Computed values

NbSn2Se2Te4 [P3m1]; r2SCAN+D3(BJ); electronic DOS in a window of about ±0.2 eV centered on the Fermi energy: 0.436 states/eV per atom
NiCoHfSi2 [Cccm]; r²SCAN; volume: 13.2 Å^3/atom